{"formula": "LaCr2Si2", "sg": "I4/mmm", "xc": "hybrid DFT (HSE06)", "remark": "not the ground state; doubtful", "magnetization M [μB per atom]": 1.3}
{"formula": "YCo", "sg": "Cmcm, #63", "case": "in the YAl lattice", "measured": "YCo (amorphous): saturation moment per atom = 0.3 μB (film, 4.2 K)", "xc": "TM", "magnetization M [μB per atom]": 0.4}
{"formula": "ScMnPt2", "sg": "P4/mmm, #123", "case": "under biaxial strain of -1.2% in the (001) plane", "xc": "DFT-PBEsol", "magnetization M [μB per atom]": 1.0}
{"formula": "Ti5Co3", "sg": "P4/mmm, #123", "case": "at a pressure of 6 GPa", "xc": "DFT-PBEsol", "magnetization M [μB per atom]": 0.0}
{"formula": "BaFeSbO6", "sg": "P312, #149", "case": "magnetic ordering: ferromagnetic", "xc": "PBEsol+SOC", "magnetization M [μB per atom]": 0.3}
{"formula": "MnCo2Al3", "sg": "P4/mmm, #123", "xc": "hybrid DFT (HSE06)", "magnetization M [μB per atom]": 0.9}
{"formula": "Fe2GaC", "sg": "P-6m2, #187", "case": "under biaxial strain of -2% in the (10-10) plane", "xc": "DFT-PBEsol", "magnetization M [μB per atom]": 0.0}
{"formula": "Sr2FeMoO6 (strontium iron molybdenum oxide)", "sg": "P4/mmm, #123", "case": "ordered P4/mmm structure with 67% unlike-atom pairs", "measured": "Sr2FeMoO6 (double perovskite, I4/m): saturation moment per atom = 0.36 μB", "xc": "DFT-PBEsol", "magnetization M [μB per atom]": 0.3}
{"formula": "TiRuO4", "sg": "C2/m, #12", "xc": "DFT (r2SCAN)", "magnetization M [μB per atom]": 0.3}
{"formula": "TaMoCo3Cu", "sg": "R3m, #160", "xc": "r2SCAN+rVV10", "magnetization M [μB per atom]": 1.1}
{"formula": "Mn2O3", "sg": "R-3", "xc": "hybrid DFT (HSE06)", "magnetization M [μB per atom]": 1.6}
{"formula": "GdSnO", "sg": "P4/nmm, #129", "xc": "TASK", "magnetization M [μB per atom]": 2.3}